Computed values

Te substituting for As in CdZnAs4 (space group F222) (1 in 16) was studied in PBE, where its calculated E_gap (HOMO-LUMO) equals 0.000 eV.

Within PBE, a neutral P vacancy (site 1 of 3) in Al5P3Sb2 (space group R3m) (40-atom cell) is found to have a calculated E_gap (HOMO-LUMO) of 0.000 eV.

Within vdW-DF-C09, a neutral tin monovacancy (VSn) (site 3 of 3) in orthorhombic SiSn (space group Imm2, orthorhombic) (30-atom supercell) is found to have a calculated E_gap (HOMO-LUMO) of 0.000 eV.

Within HSEsol, a neutral selenium monovacancy (VSe) (site 2 of 4) in monoclinic Pb2SnSe3 (space group P2/m, monoclinic) (24-atom supercell) is found to have a calculated E_gap (HOMO-LUMO) of 0.000 eV.

Within r²SCAN, a neutral silicon monovacancy (VSi) (site 4 of 4) in triclinic Si8CGe7 (space group P1, triclinic) (32-atom supercell) is found to have a calculated E_gap (HOMO-LUMO) of 0.000 eV.

Within PBE, a neutral silver-on-palladium antisite defect (AgPd) in orthorhombic Ag2PdO2 (space group Immm, orthorhombic) (35-atom supercell) is found to have a calculated E_gap (HOMO-LUMO) of 0.000 eV.

Within r2SCANh, nitrogen at the oxygen position (NO) (site 2 of 3) in orthorhombic Ta2O5 (space group Pmmn, orthorhombic) (5% N-doped) is found to have a calculated E_gap (HOMO-LUMO) of 0.879 eV, a total spin moment m_s of the cell of 1 μ_B and a largest on-site spin moment of 0.563 μ_B.

Within LDA, a neutral tellurium monovacancy (VTe) (site 2 of 3) in trigonal Mo2STe3 (space group P3m1, trigonal) (24-atom supercell) is found to have a calculated E_gap (HOMO-LUMO) of 0.123 eV.

Within PBE, bismuth at the tin position (BiSn) (next to 6 Te) in trigonal Sn3STe2 (space group P-3m1, trigonal) (substitution level 1/12) is found to have a calculated E_gap (HOMO-LUMO) of 0.000 eV.

monoclinic Sn4SSeTe2 (space group P2/m, monoclinic) (-1.5% biaxial strain in the (001) plane, indexed on the ordered cell) was studied in HSE06, where its calculated E_gap (HOMO-LUMO) equals 0.091 eV.

Within HSE06+D3(BJ), N substituting for S (site 1 of 4) in MgZn5S4Te2 (space group P3m1) (25% N) (remark: doubtful: the moment doesn't fit the electron count, so bands are partly filled on this k-mesh) is found to have a calculated E_gap (HOMO-LUMO) of 0.000 eV, a total spin moment m_s of the cell of 0.750 μ_B and a largest on-site spin moment of 0.466 μ_B.

Within LDA, a neutral O vacancy in α-PbO (space group P4/nmm) (32-atom cell) is found to have a calculated E_gap (HOMO-LUMO) of 0.000 eV.

Within PBEsol, a neutral indium-on-aluminum antisite defect (InAl) (site 4 of 6) in monoclinic InAl6P7 (space group Cm, monoclinic) (42-atom supercell) is found to have a calculated E_gap (HOMO-LUMO) of 0.972 eV.

A neutral Na vacancy in NaSi2 (space group P4132) (24-atom cell) was studied in r²SCAN, where its calculated E_gap (HOMO-LUMO) equals 0.000 eV.

Tin at the phosphorus position (SnP) (5-fold site) in monoclinic AgP2 (space group P21/c, monoclinic) (substitution level 1/16) was studied in PBEsol, where its calculated E_gap (HOMO-LUMO) equals 0.000 eV.

Magnesium at the indium position (MgIn) (next to 4 As) in rhombohedral In2Ga2As3Sb (space group R3m, rhombohedral) (substitution level 1/8) was studied in PBEsol, where its calculated E_gap (HOMO-LUMO) equals 0.000 eV.

Within PBE, copper at the platinum position (CuPt) (site 2 of 2) in orthorhombic PdPtS2 (space group Pmm2, orthorhombic) (substitution level 1/8) is found to have a calculated E_gap (HOMO-LUMO) of 0.000 eV.

Fe substituting for In (site 2 of 3) in In3BAs4 (space group Pm) (8.33% Fe) was studied in PBE (remark: doubtful: the moment doesn't fit the electron count, so bands are partly filled on this k-mesh), where its calculated E_gap (HOMO-LUMO) equals 0.000 eV.

Within optB88-vdW, bismuth at the silicon position (BiSi) (next to 4 Si) in cubic SnSi7 (space group P-43m, cubic) (substitution level 1/28) is found to have a calculated E_gap (HOMO-LUMO) of 0.000 eV.

CaMgSi (space group Pnma) was studied in r²SCAN, where its calculated E_gap (HOMO-LUMO) equals 0.087 eV.

Within SCAN, Ge3Si (space group P3m1) is found to have a calculated E_gap (HOMO-LUMO) of 0.075 eV.

Copper at the zinc position (CuZn) (site 2 of 3) in trigonal CdZn3O4 (space group P3m1, trigonal) (substitution level 1/12) was studied in RPBE, where its calculated E_gap (HOMO-LUMO) equals 0.000 eV.

monoclinic Cu2SnS3 (space group Cc, monoclinic) was studied in r2SCAN+D3(BJ) (remark: doubtful: the k-points may have missed a band edge, or a crossing of bands), where its calculated E_gap (HOMO-LUMO) equals 0.071 eV.

A neutral Mo vacancy (next to 3 S and 3 Se) in Mo2SSe3 (space group P3m1) (24-atom cell) was studied in HSE03 (remark: doubtful: the moment doesn't fit the electron count, so bands are partly filled on this k-mesh), where its calculated E_gap (HOMO-LUMO) equals 0.000 eV, its total spin moment m_s of the cell equals 1.5 μ_B and its largest on-site spin moment equals 0.286 μ_B.